Calculated properties

Compound; Theory; Result
film of InAs(111)A on Li2O(111); r2SCAN+rVV10 with HSE06 band edges; "band offset VBM(InAs) − VBM(Li2O) 2.27 eV; band offset CBM(InAs) − CBM(Li2O) -4.10 eV"
cubic GaN(111)A/rhombohedral MoS2(0001) interface; r2SCAN+rVV10; "interfacial work of separation 0.603 J/m^2; shortest interfacial contact distance 1.59 Å; interface dipole potential -0.166 eV"